Computed values

When interstitial O$_2$ in a-InGaZnO with In:Ga:Zn = 2:3:1 (at a site beside a void where it rests at charge 0 as a triplet O2 molecule, with O bonded to no metal, and O bonded to no metal) is calculated with HSE06 (relaxed in HSE06) (remark: a learned potential made the glass; not checked against measurements, and a related check on crystals missed; one site in one model), the effective correlation energy U is -0.87 eV.
When N on O's site in amorphous In-Zn oxide (In:Zn = 2:1) (at an O site originally bonded to In at 2.13 Å, In at 2.17 Å, In at 2.18 Å, In at 2.24 Å) is calculated with HSE06 (remark: a learned potential made the glass; not checked against measurements, and a related check on crystals missed; a single hole may be bound too weakly; one site in one model), the effective correlation energy U is -0.53 eV.
We ran TASK on a V_O centre in the near-interface region of the SiO$_2$/4H-SiC(11$\bar{2}$0) system (1.7 Å into the amorphous SiO2 from interface 2, at a site bonded to 2 Si) (remark: one site in one model; the carrier is trapped on other atoms nearby; the defect moves or rebonds away from this site; the same calculation in HSE06 missed its lab check) and found that its effective correlation energy U (charge -1) is 0.27 eV.
When a Si vacancy near the interface of Si3N4 on Si(001) (9.3 Å into the Si from interface 2, at a site bonded to 4 Si) is calculated with HISS (remark: one site in one model; a nearby site is lower; a lower state of another sort isn't counted; the same calculation in HSE06 missed its lab check), the effective correlation energy U (charge +1) is 0.40 eV.
When N on O's site in amorphous In-Zn oxide (In:Zn = 1:2) (at an O site originally bonded to Zn at 2.00 Å, In at 2.08 Å, Zn at 2.09 Å, In at 2.09 Å) is calculated with HSE06 (relaxed in HSE06) (remark: a learned potential made the glass; not checked against measurements, and a related check on crystals missed; one site in one model; may include the glass's own relaxation; includes a lasting rearrangement of the glass), the effective correlation energy U is -0.58 eV.
When interstitial O in loosely packed, low-density amorphous InGaZnO$_4$ (5.53 g/cm³) (at a site where it rests at charge 0 as a peroxide ion, with O bonded to Zn at 2.05 Å, Zn at 2.05 Å, Zn at 2.35 Å, and O bonded to Zn at 2.14 Å, In at 2.20 Å, In at 2.26 Å) is calculated with DD-PBE0 (remark: a learned potential made the glass; not checked against measurements, and a related check on crystals missed; a single hole may be bound too weakly; one site in one model), the effective correlation energy U is -0.41 eV.
We ran DD-PBE0 on O_i defect in amorphous In-Ga-Zn oxide, cation ratio In:Ga:Zn = 1:1:4 (at a site where it rests at charge 0 as a peroxide ion, with O bonded to Zn at 2.02 Å, Zn at 2.06 Å, In at 2.62 Å, and O bonded to Zn at 2.03 Å, Zn at 2.05 Å, Zn at 2.10 Å) (remark: a learned potential made the glass; not checked against measurements, and a related check on crystals missed; a single hole may be bound too weakly; one site in one model) and found that its effective correlation energy U is -0.47 eV.
When interstitial O in amorphous In-Ga oxide (In:Ga = 1:2) (at a site where it rests at charge 0 as a peroxide ion, with O bonded to Ga at 1.90 Å, Ga at 2.05 Å, and O bonded to Ga at 1.97 Å, Ga at 2.01 Å) is calculated with r²SCAN (remark: a learned potential made the glass; not checked against measurements, and a related check on crystals missed; a single hole may be bound too weakly; one site in one model; includes a lasting rearrangement of the glass), the effective correlation energy U is -0.45 eV.
We ran r²SCAN on a +2 charged peroxide defect (self-trapped holes) in amorphous indium gallium zinc oxide (In:Ga:Zn = 4:1:1) (on atoms within a few Å of an O site at the top of the valence band, originally bonded to In at 2.05 Å, In at 2.11 Å, In at 2.15 Å) (remark: a learned potential made the glass; not checked against measurements, and a related check on crystals missed; a single hole may be bound too weakly; one site in one model) and found that its effective correlation energy U is 0.10 eV.
When a peroxide defect (q = +2) formed by hole self-trapping in amorphous In-Ga oxide with In:Ga = 1:5 (on atoms within a few Å of an O site at the top of the valence band, originally bonded to Ga at 1.82 Å, Ga at 2.07 Å, In at 2.08 Å) is calculated with DD-PBE0 (remark: a learned potential made the glass; not checked against measurements, and a related check on crystals missed; a single hole may be bound too weakly; one site in one model; a lower form of another sort isn't counted), the effective correlation energy U is -0.24 eV.
We ran HSE06 on V_O defect in the interface region of a-HfO$_2$ on a-Al$_2$O$_3$ (4.2 Å into the amorphous Al2O3 from interface 2, at a site bonded to 3 Al) (remark: one site in one model; a nearby site is lower; a lower state of another sort isn't counted; a lower structure may be missing; this method missed its lab check) and found that its effective correlation energy U (charge +1) is -1.21 eV.
When interstitial O$_2$ in a-InGaZnO with In:Ga:Zn = 1:2:1 (at a site beside a void where it rests at charge 0 as a triplet O2 molecule, with O bonded to no metal, and O bonded to no metal) is calculated with HSE06 (relaxed in HSE06) (remark: a learned potential made the glass; not checked against measurements, and a related check on crystals missed; one site in one model), the effective correlation energy U is 0.34 eV.
We ran DD-PBE0 on O_i defect in amorphous In-Ga-Zn oxide, cation ratio In:Ga:Zn = 3:2:1 (at a site where it rests at charge 0 as a peroxide ion, with O bonded to Zn at 2.10 Å, In at 2.13 Å, In at 2.37 Å, and O bonded to Ga at 2.08 Å, In at 2.27 Å, In at 2.58 Å) (remark: a learned potential made the glass; not checked against measurements, and a related check on crystals missed; a single hole may be bound too weakly; one site in one model) and found that its effective correlation energy U is -1.14 eV.
When interstitial O in non-crystalline In-Zn oxide of metal ratio In:Zn = 5:1 (at a site where it rests at charge 0 as a peroxide ion, with O bonded to Zn at 1.98 Å, Zn at 2.05 Å, In at 2.22 Å, and O bonded to Zn at 2.01 Å, In at 2.42 Å, In at 2.44 Å) is calculated with HSE06 (remark: a learned potential made the glass; not checked against measurements, and a related check on crystals missed; a single hole may be bound too weakly; one site in one model; includes a lasting rearrangement of the glass), the effective correlation energy U is -1.07 eV.
When interstitial O in non-crystalline In-Zn oxide of metal ratio In:Zn = 1:3 (at a site where it rests at charge 0 as a peroxide ion, with O bonded to Zn at 1.94 Å, Zn at 2.09 Å, In at 2.42 Å, and O bonded to Zn at 2.01 Å, In at 2.16 Å, Zn at 2.50 Å) is calculated with r²SCAN (remark: a learned potential made the glass; not checked against measurements, and a related check on crystals missed; a single hole may be bound too weakly; one site in one model), the effective correlation energy U is -0.03 eV.
When interstitial O$_2$ in a-InGaZnO with In:Ga:Zn = 2:1:1 (at a site beside a void where it rests at charge 0 as a triplet O2 molecule, with O bonded to In at 2.54 Å, In at 2.57 Å, and O bonded to no metal) is calculated with HISS (remark: a learned potential made the glass; not checked against measurements, and a related check on crystals missed; one site in one model; includes a lasting rearrangement of the glass), the effective correlation energy U is 0.09 eV.
When O_i defect in amorphous In-Ga-Zn oxide, cation ratio In:Ga:Zn = 1:3:6 (at a site where it rests at charge 0 as a peroxide ion, with O bonded to Ga at 1.94 Å, Ga at 1.97 Å, Zn at 2.35 Å, and O bonded to Zn at 2.06 Å, Zn at 2.32 Å, Zn at 2.49 Å) is calculated with HISS (remark: a learned potential made the glass; not checked against measurements, and a related check on crystals missed; a single hole may be bound too weakly; one site in one model; a lower form of another sort isn't counted), the effective correlation energy U is -0.72 eV.
When V_O defect in the interface region of a-Al$_2$O$_3$ on a-SiO$_2$ (0.6 Å into the amorphous Al2O3 from interface 1, at a site bonded to 1 Al + 1 Si) is calculated with TASK (remark: one site in one model; a lower structure may be missing; the same calculation in HSE06 missed its lab check), the effective correlation energy U (charge +1) is -0.89 eV.
We ran HSE06 (relaxed in HSE06) on O_i defect in amorphous In-Ga-Zn oxide, cation ratio In:Ga:Zn = 10:1:1 (at a site where it rests at charge 0 as a peroxide ion, with O bonded to In at 2.09 Å, In at 2.24 Å, and O bonded to Zn at 2.06 Å, In at 2.14 Å) (remark: a learned potential made the glass; not checked against measurements, and a related check on crystals missed; one site in one model; a lower form of another sort isn't counted) and found that its effective correlation energy U is -1.00 eV.
When H_i near the m-HfO$_2$(001)/a-SiO$_2$ interface (4.7 Å into the monoclinic HfO2 from interface 1, bonded to 1 O at charge +1, bonded to 3 Hf at charge -1) is calculated with r²SCAN (remark: one site in one model; the H stays a proton, with its electrons on the stack's own atoms; the same calculation in HSE06 missed its lab check), the effective correlation energy U (charge 0) is -2.51 eV.
When N_O in a-In$_2$O$_3$ (at an O site originally bonded to In at 2.12 Å, In at 2.12 Å, In at 2.18 Å, In at 2.25 Å) is calculated with r²SCAN (remark: a learned potential made the glass; not checked against measurements, and a related check on crystals missed; a single hole may be bound too weakly; one site in one model), the effective correlation energy U is -0.42 eV.
We ran HSE06 on near-interface V_N, Si$_3$N$_4$ on the polar faces of GaN (3.7 Å into the amorphous Si3N4 from interface 1, the Ga face, (0001), of GaN against Si3N4, at a site bonded to 3 Si) (remark: one site in one model; the defect moves or rebonds away from this site; includes a wider rearrangement of the stack; not converged with the cell's size; this method missed its lab check) and found that its effective correlation energy U (charge 0) is -0.57 eV.
We ran HISS on interstitial H near the interface of SiO2 on GaN(1-100) (5.7 Å into the GaN from interface 1, bonded to 1 Ga + 1 N at charge +1, bonded to 3 Ga at charge -1) (remark: one site in one model; the H stays a proton, with its electrons on the stack's own atoms; the same calculation in HSE06 missed its lab check) and found that its effective correlation energy U (charge 0) is -1.31 eV.
When threefold-coordinated Si atom bonded to two Si and one O, close to the interface of Al$_2$O$_3$/SiO$_2$ on Si(001) (0.6 Å into the Si from interface 1, the upper (001) face of Si against SiO2) is calculated with r²SCAN (remark: one site in one model; the same calculation in HSE06 failed its lab check), the effective correlation energy U (charge 0) is 0.94 eV.
We ran HISS on V_O near the interface of amorphous HfO$_2$ deposited on monolayer WS$_2$ (6.1 Å into the amorphous HfO2 from interface 1, at a site bonded to 3 Hf) (remark: one site in one model; includes a wider rearrangement of the stack; not converged with the cell's size; a lower structure may be missing; the same calculation in HSE06 missed its lab check) and found that its effective correlation energy U (charge +1) is 0.01 eV.
When interstitial H near the interface of Al2O3 on As-terminated In0.5Ga0.5As(001) (0.3 Å into the amorphous Al2O3 from interface 2, the lower As-terminated (001) face of In0.5Ga0.5As against Al2O3, bonded to 1 O at charge +1, bonded to 2 Al at charge -1) is calculated with HISS (remark: one site in one model; includes a wider rearrangement of the stack; the H stays a proton, with its electrons on the stack's own atoms; its depth differs with its charge; the same calculation in HSE06 missed its lab check), the effective correlation energy U (charge 0) is -0.64 eV.
We ran TASK on a threefold-coordinated N with a dangling bond (bonded to two Si and one Ga) near Si$_3$N$_4$/Al$_{0.25}$Ga$_{0.75}$N interfaces on polar Al$_{0.25}$Ga$_{0.75}$N faces (1.1 Å into the amorphous Si3N4 from interface 1, the metal face, (0001), of Al0.25Ga0.75N against Si3N4) (remark: one site in one model; the same calculation in HSE06 missed its lab check) and found that its effective correlation energy U (charge 0) is 0.62 eV.
We ran r²SCAN on a Si dangling bond bonded to two Si atoms and one Ge atom near the interface of a HfO$_2$/SiO$_2$ gate stack on strained Si$_{0.75}$Ge$_{0.25}$(001), Si$_{0.75}$Ge$_{0.25}$ at the in-plane lattice constant of Si (0.5 Å into the Si0.75Ge0.25 from interface 1, the upper (001) face of Si0.75Ge0.25 against SiO2) (remark: one site in one model; the same calculation in HSE06 failed its lab check on Si and SiC) and found that its effective correlation energy U (charge 0) is 0.61 eV.
We ran HSE06 on interstitial hydrogen near the interface between SiO$_2$ and Si(110) (3.4 Å into the Si from interface 2, bonded to 2 Si at charge +1, bonded to 1 Si at charge -1) (remark: one site in one model; its depth differs with its charge; this method missed its lab check) and found that its effective correlation energy U (charge 0) is -0.08 eV.
We ran r²SCAN on V_O defect in the interface region of a-Al$_2$O$_3$ on a-InGaZn$_4$O$_7$ (0.7 Å into the amorphous Al2O3 from interface 1, at a site bonded to 2 Al + 1 Zn) (remark: one site in one model; includes a wider rearrangement of the stack; not converged with the cell's size; a lower structure may be missing; the same calculation in HSE06 missed its lab check) and found that its effective correlation energy U (charge +1) is -1.39 eV.
When one N atom replacing one O atom in amorphous In-Ga oxide (In:Ga atomic ratio 3:1) (mean over sites) is calculated with HSE06 (remark: a learned potential made the glass; not checked against measurements, and a related check on crystals missed; a single hole may be bound too weakly), the effective correlation energy U is -0.38 eV.
We ran HISS on interstitial O in amorphous Ga2O3 (at a site where it rests at charge 0 as a peroxide ion, with O bonded to Ga at 1.95 Å, Ga at 2.10 Å, and O bonded to Ga at 1.93 Å, Ga at 2.01 Å) (remark: a learned potential made the glass; not checked against measurements, and a related check on crystals missed; a single hole may be bound too weakly; one site in one model) and found that its effective correlation energy U is -0.15 eV.